DFT results

Compound  Case  Method  Remark  Isotropic 35Cl hyperfine splitting constant of the atom bearing the most spin density, in the +1 charge state [MHz]
V_O with 2 added Cl near the a-SiO$_{2}$/a-InGaZnO$_{4}$ interface  0.8 Å deep in a-InGaZnO$_{4}$, measured from interface 1  HSE06  one site in one model; this method missed its lab check  13.0